Simulation summary

When P on C's site next to vanadium (V, which isn't a vacancy) on Si's site in 4H-SiC (space group P63mc) (in its lowest form at each charge) is calculated with r2SCAN meta-GGA (remark: not checked against measurements), the lowest principal value of the force dipole tensor at defect charge q = 0 (positive when it dilates the crystal) is 12.8 eV, the intermediate eigenvalue of the elastic dipole tensor in charge state 0 (positive for lattice expansion) is 25.6 eV and the P_1 in the 0 charge state (elastic dipole principal values ordered P_1 ≥ P_2 ≥ P_3, positive for dilatation of the crystal) is 25.6 eV. When Ge on Al's site next to La on Al's site in alpha-Al2O3 (space group R-3c) (in its lowest form at each charge) is calculated with HSE06 hybrid DFT (remark: the supercell may bias an open shell's anisotropy; not checked against measurements), the minimum principal component of the elastic dipole tensor, charge state +2, Fermi level at the valence band maximum (positive for expansion) is 28.3 eV, the P_2 (principal elastic dipole components ordered P_1 ≤ P_2 ≤ P_3, positive = expansive), q = +2, E_F = E_VBM is 32.8 eV and the most positive principal value of the elastic dipole tensor for charge state +2, Fermi level pinned at the VBM (positive for an expansive defect) is 36.2 eV. We ran r2SCAN meta-GGA on B on C's site next to interstitial C in C (space group Fd-3m) (in its lowest form at each charge) and found that its lowest principal value of the force dipole tensor at defect charge q = 0 (positive when it dilates the crystal) is 14.6 eV, its intermediate eigenvalue of the elastic dipole tensor in charge state 0 (positive for lattice expansion) is 20.7 eV and its P_1 in the 0 charge state (elastic dipole principal values ordered P_1 ≥ P_2 ≥ P_3, positive for dilatation of the crystal) is 63.1 eV. We ran r2SCAN meta-GGA on a Sn atom occupying a Ga lattice site complexed with a Ga vacancy (Sn(Ga)–V(Ga)) in hexagonal GaN (ground-state structure at each charge state q) (remark: not checked against measurements) and found that its lowest principal value of the force dipole tensor at defect charge q = 0 (positive when it dilates the crystal) is 7.7 eV, its intermediate eigenvalue of the elastic dipole tensor in charge state 0 (positive for lattice expansion) is 9.8 eV and its P_1 in the 0 charge state (elastic dipole principal values ordered P_1 ≥ P_2 ≥ P_3, positive for dilatation of the crystal) is 11.6 eV.